Simulation summary

## isolated system of one neutral gallium atom and one neutral tungsten atom, lowest state found, E(AB) − E(A) − E(B)
scalar-relativistic r2SCAN results
remark: not checked against measurements; lacks spin-orbit coupling, which matters here
interaction energy (1 Å apart): 170.0 eV
interaction energy (1.1 Å apart): 107.3 eV
interaction energy (1.2 Å apart): 68.11 eV
interaction energy (1.3 Å apart): 43.51 eV
interaction energy (1.4 Å apart): 27.85 eV
interaction energy (1.5 Å apart): 17.74 eV

## isolated system of one neutral potassium atom and one neutral manganese atom, lowest state found, E(AB) − E(A) − E(B)
scalar-relativistic PBE0 results
remark: not checked against measurements
interaction energy (3 Å apart): 0.139 eV
interaction energy (3.25 Å apart): -0.086 eV